First-principles data

Within DFT-HSE06, MnPt2Ni2 (space group C2/m, No. 12) is found to have a net magnetization of 1.38 μB/atom.
Within DD-PBE0, wurtzite BeTe is found to have a calculated bandgap of 2.97 eV. In experiments on BeTe (F-43m), the band gap is 2.8 eV (indirect).
Within DFT-PBEsol, BeHgSn2As4 (space group I-4, No. 82) is found to have a lowest Γ-point phonon frequency excluding acoustic modes (imaginary reported as negative) of 45.16 cm-1.
LaAg2Al2 (space group I4/mmm, No. 139) (uniaxially strained by +3% along [110]) was studied in DFT-r2SCAN, where its mean strain normal to the load axis equals -1.004 %.
MgHfIrIn (space group F-43m, No. 216) was studied in DFT-PBEsol, where its highest Γ-point phonon frequency of the simulation cell equals 302.6 cm-1.
Ca6Al2N (space group C2/m) was studied in DFT-PBEsol, where its V/N equals 26.6 Å^3/atom.
Within DFT-PBEsol, Ba3Cd3SbAs2H3 (space group R3, No. 146) is found to have an elastic constant C13 of 24.39 GPa, an elastic constant C33 of 47.05 GPa, an elastic constant C44 of 33.06 GPa, a ν_H of 0.232, a longitudinal wave velocity of the polycrystalline aggregate of 3.638 km s⁻¹ and a polycrystalline transverse sound velocity of 2.149 km s⁻¹.
Mg2ZnO3 (space group I4/mmm, No. 139) (uniaxially strained by -1.2% along [110]) was studied in DFT-HSE06, where its calculated lowest direct band-gap energy E_dir equals 5.201 eV.
Within DFT-r2SCAN, ScInAlN3 (space group P3m1, No. 156) (ε_biax = +1% in the (0001) plane) is found to have a calculated bandgap of 2.11 eV.
ZnBiInS4 (space group Imma, No. 74) was studied in DFT-PBEsol, where its enthalpy of formation equals -0.53 eV atom⁻¹.
Within GW (G₀W₀@r2SCAN), Sc2InGaN4 (space group P4mm, No. 99) is found to have a calculated bandgap of 1.52 eV.
Within PET-OMat-S (machine-learned potential), NiPt3Co4 (space group C222) is found to have a bulk modulus of 146 GPa.